Calculated properties

With DFT-r2SCAN, we obtain for the Sr-Pt-In compound SrPt3In3 (space group P63/m) a zz component of the Sr electric-field-gradient tensor in its principal axis system of 3.22 ×10²¹ V/m², a ηQ(Sr) of 0.00, a Sr NQCC (absolute value) of 23.7 MHz, a maximum strontium nuclear quadrupole resonance (NQR) frequency of 3.95 MHz, a zz component of the In electric-field-gradient tensor in its principal axis system of 18.8 ×10²¹ V/m² and a ηQ(In) of 0.43. Calculations on cobalt rhodium sulfide (Co2RhS4) (space group Imma) with DFT-r2SCAN yield a zz component of the Rh electric-field-gradient tensor in its principal axis system of -3.18 ×10²¹ V/m² and a ηQ(Rh) of 0.12. With r2SCAN+rVV10, we obtain for C3H5N3O4S (space group P-1) a zz component of the S electric-field-gradient tensor in its principal axis system of 7.88 ×10²¹ V/m², a ηQ(S) of 0.36, a S NQCC (absolute value) of 13.2 MHz and a maximum sulfur nuclear quadrupole resonance (NQR) frequency of 6.75 MHz. With DFT-r2SCAN, we obtain for the Mg-Pd-Bi compound Mg3PdBi (space group P21/m) a zz component of the Pd electric-field-gradient tensor in its principal axis system of -2.70 ×10²¹ V/m², a ηQ(Pd) of 0.48, a Pd NQCC (absolute value) of 43.1 MHz, a maximum palladium nuclear quadrupole resonance (NQR) frequency of 12.4 MHz, a zz component of the Bi electric-field-gradient tensor in its principal axis system of 40.3 ×10²¹ V/m² and a ηQ(Bi) of 0.50. Calculations on silver bismuth zinc fluoride (AgBiZnF6) (space group P-31c) with DFT-r2SCAN yield a zz component of the Zn electric-field-gradient tensor in its principal axis system of 1.96 ×10²¹ V/m², a ηQ(Zn) of 0.00, a Zn NQCC (absolute value) of 5.79 MHz, a maximum zinc nuclear quadrupole resonance (NQR) frequency of 1.74 MHz, a zz component of the F electric-field-gradient tensor in its principal axis system of -6.17 ×10²¹ V/m² and a ηQ(F) of 0.42. With DFT-r2SCAN, we obtain for niobium nickel nitride (Nb4Ni2N) (space group Fd-3m) a zz component of the Ni electric-field-gradient tensor in its principal axis system of -3.55 ×10²¹ V/m², a ηQ(Ni) of 0.00, a Ni NQCC (absolute value) of 13.9 MHz, a maximum nickel nuclear quadrupole resonance (NQR) frequency of 6.96 MHz, a zz component of the N electric-field-gradient tensor in its principal axis system of 0.28 ×10²¹ V/m² and a ηQ(N) of 0.00. Calculations on the Sc-Ti-Zn compound Sc2TiZn (space group P4/mmm) with DFT-r2SCAN yield a zz component of the Sc electric-field-gradient tensor in its principal axis system of -1.23 ×10²¹ V/m², a ηQ(Sc) of 0.00, a Sc NQCC (absolute value) of 6.55 MHz, a maximum scandium nuclear quadrupole resonance (NQR) frequency of 1.40 MHz, a zz component of the Ti electric-field-gradient tensor in its principal axis system of -0.04 ×10²¹ V/m² and a ηQ(Ti) of 0.00. With DFT-r2SCAN, we obtain for the Y-Pd-Zn compound Y2PdZn (space group P4/mmm) a zz component of the Zn electric-field-gradient tensor in its principal axis system of 1.20 ×10²¹ V/m², a ηQ(Zn) of 0.00, a Zn NQCC (absolute value) of 3.55 MHz and a maximum zinc nuclear quadrupole resonance (NQR) frequency of 1.07 MHz. Calculations on K3Ca2UO6 (space group C2/m) with r2SCAN+U yield a zz component of the Ca electric-field-gradient tensor in its principal axis system of 2.90 ×10²¹ V/m², a ηQ(Ca) of 0.04, a Ca NQCC (absolute value) of 2.86 MHz and a maximum calcium nuclear quadrupole resonance (NQR) frequency of 0.612 MHz. With r2SCAN+rVV10, we obtain for potassium tin iodide (KSn2I5) (space group I4/mcm) a zz component of the K electric-field-gradient tensor in its principal axis system of 0.33 ×10²¹ V/m², a ηQ(K) of 0.00, a K NQCC (absolute value) of 0.481 MHz, a maximum potassium nuclear quadrupole resonance (NQR) frequency of 0.241 MHz, a zz component of the Sn electric-field-gradient tensor in its principal axis system of 11.1 ×10²¹ V/m² and a ηQ(Sn) of 0.54. Calculations on potassium yttrium bismuth sulfide (K3YBi2S6) (space group C2/m) with r2SCAN+rVV10 yield a zz component of the Y electric-field-gradient tensor in its principal axis system of 1.95 ×10²¹ V/m², a ηQ(Y) of 0.08, a zz component of the Bi electric-field-gradient tensor in its principal axis system of -0.74 ×10²¹ V/m², a ηQ(Bi) of 0.05, a Bi NQCC (absolute value) of 7.58 MHz and a maximum bismuth nuclear quadrupole resonance (NQR) frequency of 1.26 MHz. Calculations on the Hf-Mo-Ga compound Hf3Mo2Ga3 (space group P63/mcm) with DFT-r2SCAN yield a zz component of the Hf electric-field-gradient tensor in its principal axis system of -12.6 ×10²¹ V/m², a ηQ(Hf) of 0.42, a Hf NQCC (absolute value) of 1025 MHz, a maximum hafnium nuclear quadrupole resonance (NQR) frequency of 216 MHz, a zz component of the Mo electric-field-gradient tensor in its principal axis system of -7.62 ×10²¹ V/m² and a ηQ(Mo) of 0.00. With DFT-r2SCAN, we obtain for yttrium scandium zinc nitride (Y2ScZnN) (space group P4/mmm) a zz component of the Y electric-field-gradient tensor in its principal axis system of -11.6 ×10²¹ V/m², a ηQ(Y) of 0.03, a zz component of the Sc electric-field-gradient tensor in its principal axis system of -10.3 ×10²¹ V/m², a ηQ(Sc) of 0.00, a Sc NQCC (absolute value) of 54.9 MHz and a maximum scandium nuclear quadrupole resonance (NQR) frequency of 11.8 MHz. Calculations on Mg5AgAu2In2 (space group P4/mbm) with DFT-r2SCAN yield a zz component of the Ag electric-field-gradient tensor in its principal axis system of -3.11 ×10²¹ V/m², a ηQ(Ag) of 0.00, a zz component of the In electric-field-gradient tensor in its principal axis system of 3.58 ×10²¹ V/m², a ηQ(In) of 0.77, an In NQCC (absolute value) of 66.9 MHz and a maximum indium nuclear quadrupole resonance (NQR) frequency of 10.6 MHz. Calculations on manganese nickel arsenide (Mn2Ni3As) (space group R-3m) with DFT-r2SCAN yield a zz component of the Mn electric-field-gradient tensor in its principal axis system of -2.20 ×10²¹ V/m², a ηQ(Mn) of 0.00, a Mn NQCC (absolute value) of 17.6 MHz, a maximum manganese nuclear quadrupole resonance (NQR) frequency of 5.27 MHz, a zz component of the Ni electric-field-gradient tensor in its principal axis system of 2.84 ×10²¹ V/m² and a ηQ(Ni) of 0.75. With r2SCAN+rVV10, we obtain for C26H24Cl2FeN8O10S2 (space group P-1) a zz component of the Fe electric-field-gradient tensor in its principal axis system of 7.02 ×10²¹ V/m², a ηQ(Fe) of 0.37, a zz component of the S electric-field-gradient tensor in its principal axis system of 15.2 ×10²¹ V/m², a ηQ(S) of 0.52, a S NQCC (absolute value) of 25.5 MHz and a maximum sulfur nuclear quadrupole resonance (NQR) frequency of 13.3 MHz.